Simulation summary

[DFT-HSE06] LiO4Cl in No. 121 (remark: doubtful: it relaxed to a cell whose proportions differ from the given one's by over 8%): computed bandgap = 8.23 eV
[HSE03] CuAl4Si in No. 166 (remark: doubtful: the k-mesh, or the interpolation on it, may be too coarse): density of electronic states g(E) within roughly 0.2 eV on either side of the Fermi level = 0.289 states/eV per atom